{"formula": "NbSi₃C₄", "sg": "R3m, rhombohedral", "xc": "vdW-DF3-opt2", "density of states N(E) averaged over approximately EF ± 0.2 eV [states/eV per atom]": 0.392}
{"formula": "body-centered cubic vanadium metal", "xc": "GGA-PBEsol", "density of states N(E) averaged over approximately EF ± 0.2 eV [states/eV per atom]": 1.742, "average Fermi velocity [10⁵ m/s]": 4.067}
{"formula": "niobium indium fluoride (NbInF₃)", "sg": "Pm3̄m, cubic", "xc": "r²SCAN-L", "density of states N(E) averaged over approximately EF ± 0.2 eV [states/eV per atom]": 1.385}
{"formula": "VGe", "sg": "P213", "xc": "GGA-PBEsol", "density of states N(E) averaged over approximately EF ± 0.2 eV [states/eV per atom]": 0.533, "isotropic shear modulus μ (Hill approximation) [GPa]": 85.75, "VRH Young's modulus [GPa]": 220.5, "second-order elastic constant C11 [GPa]": 303.7, "second-order elastic constant C12 [GPa]": 105.6, "second-order elastic constant C44 [GPa]": 77.88}
{"formula": "TiWCSi", "sg": "R3m, rhombohedral", "case": "(0001) biaxial strain, ε∥ = +2.4%, ε⊥ = 0", "xc": "GGA-PBEsol", "density of states N(E) averaged over approximately EF ± 0.2 eV [states/eV per atom]": 0.716, "average Fermi velocity [10⁵ m/s]": 3.794, "ΔE vs. the undeformed cell [meV/atom]": 17.52, "direction-averaged in-plane stress σip (positive for tension) [GPa]": 8.796}
{"formula": "Hg2BeTe3", "sg": "P-3m1", "xc": "GGA-PBEsol", "density of states N(E) averaged over approximately EF ± 0.2 eV [states/eV per atom]": 0.489}
{"formula": "LiMgCoPb", "sg": "F-43m", "case": "on the lattice of LiMgPtPb", "xc": "GGA-PBEsol", "density of states N(E) averaged over approximately EF ± 0.2 eV [states/eV per atom]": 0.797, "average Fermi velocity [10⁵ m/s]": 3.799, "spin polarization near EF [%]": -37.34, "isotropic shear modulus μ (Hill approximation) [GPa]": 29.59, "VRH Young's modulus [GPa]": 69.86, "second-order elastic constant C11 [GPa]": 60.01}
{"formula": "HoSH", "sg": "P6̄m2, hexagonal", "xc": "v2-sregTM", "density of states N(E) averaged over approximately EF ± 0.2 eV [states/eV per atom]": 1.735, "average Fermi velocity [10⁵ m/s]": 0.429, "spin polarization near EF [%]": -96.79, "largest local spin magnetic moment μ_spin [μ_B]": 3.881}